## Ir2Rh3 (space group P21/m), (010)-oriented surface, 7.6 Å thick layer
r2SCAN+SOC results
workfunction: 5.28 eV

## C2TiW (space group P31m), (10-10)-oriented surface, 14.8 Å thick layer
HSE06 results
D(E) averaged from about 0.2 eV below to about 0.2 eV above E_F: 0.261 states/eV per atom

## Cu3O4Ti (space group P2/m), V_Cu^0 defect (site 3 of 3), 32-atom supercell
PBEsol results
remark: doubtful: the moment doesn't fit the electron count, so bands are partly filled on this k-mesh
D(E) averaged from about 0.4 eV below to about 0.4 eV above E_F: 0.409 states/eV per atom
spin polarisation near the Fermi level: -8.17 %
total magnetic moment per cell: 2.512 Bohr magnetons
largest atomic spin magnetic moment: 0.572 Bohr magnetons

## Cu2Ni3Ru (space group P3m1), (11-20)-oriented surface, 5.1 Å thick layer
HISS results
remark: doubtful: it includes the strain energy of another functional's geometry
surface energy σ: 1.60 J/m^2

## Hf6ZrN7 (space group C2/m), neutral Zr-on-Hf antisite (site 3 of 3), 42-atom cell, from the pure elements
PET-MAD-S 1.6 (machine-learned potential) results
defect formation enthalpy ΔH_f: -0.21 eV

## Ag6Ga8In (space group R-3), V_Ag^0 defect, 30-atom simulation cell, with respect to the elemental phases
HSE06 results
remark: doubtful: it includes the strain energy of another functional's geometry
defect formation enthalpy ΔH_f: 0.39 eV

## Mg8Pt6Sc (space group R-3), (0001)-oriented surface, 10.8 Å thick layer
r²SCAN results
D(E) averaged from about 0.2 eV below to about 0.2 eV above E_F: 0.438 states/eV per atom

## AuPSr (space group Immm), (100)-oriented surface, 6.4 Å thick layer
HSE06 results
workfunction: 3.63 eV

## Cu2Nb3 (space group I4/mmm)
PET-MAD-S 1.6 (machine-learned potential) results
remark: without LO-TO splitting
highest-frequency Γ mode without LO–TO splitting: 226 1/cm

## AgLiO4Sr2 (space group P4/mmm), V_Li^0 defect, 32-atom supercell
r²SCAN results
remark: doubtful: the moment doesn't fit the electron count, so bands are partly filled on this k-mesh
theoretical largest energy gap near the Fermi level: 1.074 eV
theoretical occupied-unoccupied gap: 0.000 eV

## K2PtSe2 (space group C2/m)
PBEsol results
remark: doubtful
orientationally averaged effective hole mass (harmonic average): 1.589 m_0

## SnAs, (10-10) film, about 10 Å thick, with Au for the outermost As
r²SCAN results
workfunction: 4.26 eV

## InPRh2 (space group Pmmn), (100)-oriented surface, 7.1 Å thick layer
HSE06 results
theoretical bandgap energy: 0.00 eV

## MgLa9Sn2 (space group P4/mmm), neutral La interstitial, 24-atom cell
r²SCAN results
D(E) averaged from about 0.4 eV below to about 0.4 eV above E_F: 1.094 states/eV per atom

## CoFe7 (space group I4/mmm), V_Co^0 defect, Co-rich case, periodic cell with 32 atoms
r²SCAN results
defect formation enthalpy ΔH_f: 2.79 eV

## As4Cu4Sr3 (space group P-3m1), V_As^0 defect (3-fold site), 33-atom supercell
SOGGA results
D(E) averaged from about 0.4 eV below to about 0.4 eV above E_F: 0.394 states/eV per atom

## calcium iodide (space group R-3m)
HSEsol results
theoretical bandgap energy: 4.60 eV
experimental value: CaI2 (P-3m1): band gap 6.0 eV

## ordered Sn0.2Si0.8 (space group Imm2), Pb_Sn defect, 1-in-10 replacement
r²SCAN results
substitution energy E_sub: 0.63 eV

## RhNi (space group I41/amd), (100) surface, 9.0 Å film
HSEsol results
remark: doubtful: the cells may be in different spin or electronic states, so their differences needn't come from the stated change
workfunction: 5.19 eV

## Cd4S3Te (space group R3m), (11-20) surface, 8.5 Å film
BLYP+D3 results
theoretical bandgap energy: 1.54 eV

## NaBiHf2O6 (space group C2/m), neutral O vacancy (3-fold site), 30-atom cell
PBEsol results
theoretical largest energy gap near the Fermi level: 1.496 eV
theoretical occupied-unoccupied gap: 1.496 eV

## HgSSn (space group P21/m)
PBEsol results
Voigt–Reuss–Hill shear modulus: 7.84 GPa
Hill-averaged Young's modulus: 21.11 GPa
VRH Poisson's ratio: 0.346
speed of sound (longitudinal, polycrystalline): 2.111 km s⁻¹
polycrystalline transverse sound velocity: 1.024 km s⁻¹
θ_D^el: 115.7 K

## IrRuSi2Sr (space group I-4m2), (100)-oriented surface, 8.3 Å thick layer
r²SCAN results
surface energy σ: 1.87 J/m^2

## barium orthogermanate (space group I4/mmm), (001)-oriented surface, 6.5 Å thick layer
WC results
VBM depth below vacuum: 2.58 eV

## Nb13Ti3 (space group Amm2)
PBEsol results
D(E) averaged from about 0.4 eV below to about 0.4 eV above E_F: 1.495 states/eV per atom

## ordered AlP0.6As0.4 (space group Cm), (010)-oriented surface, 5.9 Å thick layer
WC results
VBM depth below vacuum: 5.38 eV

## ordered HfS0.5Te1.5 (space group C2/m)
r2SCAN+D3(BJ) results
lattice parameter a: 17.57 Å
b lattice parameter: 3.889 Å
cell parameter along the c axis: 13.41 Å

## AlAuS2 (space group P42/m)
MACE-MPA-0 (machine-learned potential) results
bulk elastic modulus: 8 GPa

## AgCu6 (space group Immm), (100) surface, 6.6 Å film
PBEsol results
surface energy σ: 1.72 J/m^2

## Ga10La2Pd (space group I4/mmm), (101)-oriented surface, 8.6 Å thick layer
r²SCAN results
⟨d_NN⟩: 2.661 Å
slab thickness d between the centres of the outermost atoms: 8.075 Å
closest atom–atom distance: 2.466 Å

## Ta4NbMo5 (space group P4/mmm), (101) surface, 9.4 Å film
r2SCAN+SOC results
theoretical bandgap energy: 0.00 eV

## C3NbTaW2 (space group R3m), Si_C defect (site 3 of 3), 1-in-12 replacement
SOGGA results
D(E) averaged from about 0.4 eV below to about 0.4 eV above E_F: 0.442 states/eV per atom